According to rev-vdW-DF2, an ordered monolayer of the carboxylic acid C13H26O2 (R-COOH → RCOO* + ½ H2, R = dodecyl) on bare Co(0001) (3.81 molecules per nm², 1 per cell) (remark: not checked against measurements; uncertain by about 0.2 μB) has an adsorption-induced change in the spin magnetic moment of the ferromagnetic slab of 0.0 μB per molecule.